Calculated properties

WReS3Se [P3m1] by PBE+D3(BJ) -> ΔH$_{f}$ -0.59 eV per atom